Ti6C5 (C2/m), (10-1) surface, ending in Ti over Ti4C5; r2SCAN meta-GGA; shift of the outer Ti atoms toward the vacuum, relative to the slab midplane -0.10 Å
Zr2InN0.5C0.5 (P63/mmc), random alloy; r2SCAN meta-GGA; V/N 17.9 Å^3/atom